We ran r²SCAN on HSE06 geometries on the vacancy-P pair (V_{Si}–P_{Ge}) in zinc-blende Si0.5Ge0.5 (F-43m) (ordered alloy, near-C3v defect with charge q = -1 and electron spin S = 1) (remark: the ground state is unsure) and found that its integrated spin density summed over all Ge sites is 1.29 electrons, its integrated spin density summed over all P sites is 0.01 electrons and its integrated spin density summed over all Si sites is 0.70 electrons.